DFT results

Compound  Case  Theory  Remark  Result
interstitial H near the interface of pseudomorphic Si0.5Ge0.5 on Si(001)  4.2 Å into the Si0.5Ge0.5 from interface 1, bonded to 2 Si at charge +1, bonded to 1 Si at charge -1  hybrid DFT (HSE06)  one site in one model; a metastable level; this method missed its lab check  (+1/0) charge transition level above the VBM of Si0.5Ge0.5 0.46 eV; thermodynamic transition level (+1/0), energy below the conduction band edge of Si0.5Ge0.5 0.28 eV; thermodynamic transition level ε(+1/0) relative to the Si valence band maximum 0.97 eV; distance of the (+1/0) trap level below EC of Si 0.15 eV; (0/-1) charge transition level above the VBM of Si0.5Ge0.5 0.05 eV; thermodynamic transition level (0/-1), energy below the conduction band edge of Si0.5Ge0.5 0.69 eV
interstitial H near the interface of SiO2 on Si0.5Ge0.5(001) strained to Si  1.8 Å into the amorphous SiO2 from interface 1, bonded to 1 Si at charge +1, bonded to 1 Si at charge -1  HISS  one site in one model; the same calculation in HSE06 missed its lab check  (0/-1) charge transition level above the VBM of Si0.5Ge0.5 0.62 eV
Si dangling bond backed by two Si and one Ge near the interface of the HfO2/SiO2 stack on Si0.5Ge0.5(001) strained to Si  0.6 Å inside Si0.5Ge0.5 from its lower (001) interface with SiO2 (interface 4)  TASK  one site in one model; one charge is only metastable; the same calculation in HSE06 failed its lab check on Si and SiC  (+1/0) charge transition level above the VBM of Si0.5Ge0.5 -0.55 eV